Computed values

Compound & Symmetry & System & Method & DOS within ~0.2 eV of E$_F$ [states/eV per atom] \\
\hline
NbSiC$_2$(11$\bar{2}$0) surface & P3m1 & thickness t = 4.8 Å & GGA-PBEsol & 0.355 \\